Calculated properties

[r2SCAN] SrZnPF (space group P4/nmm), V_P× defect, P-rich limit: defect formation energy = 2.9 eV
[r2SCAN] AgAl3As2Se2 (space group P-4m2), neutral Ag vacancy, Ag-rich: defect formation energy = 0.6 eV
[r2SCAN] Sm4Mg3Co2 (space group P2/m), V_Mg× defect, 1b lattice site, (x, y, z) = (0, 0.5, 0), Mg-rich chemical potential limit: defect formation energy = 1.2 eV
[r2SCAN] ferroelectric LiTaO3 (space group R3c), V_Ta× defect, Ta-rich limit: defect formation energy = 15.3 eV
[r2SCAN] pyrite-type ZnS2, V_Zn× defect, Zn-rich limit: defect formation energy = 2.4 eV
[r²SCAN+rVV10] ordered Cd0.5Zn0.5Te (space group R3m), V_Te× defect, Wyckoff position 3a at (0, 0, 0.62), Te-rich limit: defect formation energy = 2.1 eV
[r2SCAN] SrRh6Sn3Sb (space group P-6m2), neutral Rh vacancy, site 3k at 0.21 0.79 0.5, Rh-rich: defect formation energy = 0.8 eV
[r2SCAN] Cu3Au-type TiPt3, V_Pt× defect, Pt-rich limit: defect formation energy = 1.9 eV